Simulation summary

Q: What does r2SCAN+rVV10 give for the band of the Si-O stretch of O bonded to Mo and Si (mixed with the rock of CH3 bonded to N; one mode per cell) at the reacting site after the step O-H* + Mo(NtBu)2(NMe2)2 → O-Mo(NtBu)2(NMe2)* + HNMe2 on (101)-oriented alpha-cristobalite SiO2 with 4.9 Q3 Si-OH surface sites per nm² (slab model with a cell area of 1.6 nm²) (remark: the product may have lower forms)?
A: The ⟨d⟩ of the stretching bonds is 1.598 Å, the Cartesian interatomic force constant along the bond is 26.8 eV/Å² and the relative contribution of the named vibration to the band is 39 %.

Q: What does rev-vdW-DF2 give for the band of the O-H stretch of OH bonded to Ga and Mo (one mode per cell) at the reacting site after the step O-H* + MoO2Cl2 → O-MoO2Cl* + HCl on amorphous InGaZnO4 surface carrying 6.9 × 10¹⁴ OH/cm² (slab model with a cell area of 1.2 nm²) (remark: one small patch, and a learned potential made the glass; the product may have lower forms)?
A: The ⟨d⟩ of the stretching bonds is 0.973 Å.

Q: What does PBEsol give for the band of the symmetric N-C stretch of CH3 bonded to N (4 modes per cell) at the reacting site after the step Ti(NMe2)4 → Ti(NMe2)3* + NMe2* on pristine Ru(0001) (slab model with a cell area of 1.0 nm²) (remark: the product may have lower forms)?
A: The ⟨d⟩ of the stretching bonds is 1.453 Å.

Task: estimate the PBEsol result for the band of the Si-H stretch of SiH bonded to three Si (one mode per cell) beside the reacting site before the step SbH3(g) → SbH2* + H* (at two bonded surface atoms (bare Si and bare Si)) on otherwise H-terminated Si(110) (slab model with a cell area of 1.3 nm²).
Answer: ⟨d⟩ of the stretching bonds 1.507 Å

Task: estimate the PBEsol result for the band of the Si-O stretch of OH bonded to Si (the higher in wavenumber of 2 such; one mode per cell) on β-phase Si3N4 (0001) surface with areal densities of 6.0 OH/nm² and 6.0 NH/nm² (slab model with a cell area of 1.5 nm²).
Answer: ⟨d⟩ of the stretching bonds 1.638 Å

Task: estimate the PBEsol result for the band of the antisymmetric Hf-O stretch of O bonded to three Hf (the 3rd highest in wavenumber of 3 such; one mode per cell) at the reacting site before the step O-H* + (O)2HfCl2* → (O)3HfCl* + HCl (earlier: HfCl4 binds at O-H and loses Cl as HCl, then the grafted group loses Cl as HCl to another O-H; one surface proton had also moved) on hydroxylated (001) surface of monoclinic HfO2 with 7.6 bridging OH groups per nm² (slab model with a cell area of 1.1 nm²).
Answer: ⟨d⟩ of the stretching bonds 1.999 Å

Q: What does r2SCAN+rVV10 give for the band of the O-H stretch of weakly hydrogen-bonded OH bonded to two Al (the 2nd highest in wavenumber of 3 such; 2 modes per cell) at the reacting site after the step Ru(dmbd)(CO)3 → Ru(dmbd)(CO)2* + CO (dmbd = 2,3-dimethylbutadiene) on α-Al2O3(0001) (hydroxylated, bridging OH: 15.3 nm⁻²) (slab model with a cell area of 1.4 nm²) (remark: the product may have lower forms)?
A: The ⟨d⟩ of the stretching bonds is 0.961 Å, the Cartesian interatomic force constant along the bond is 48.8 eV/Å² and the H···C/O hydrogen-bond distance is 2.33 Å.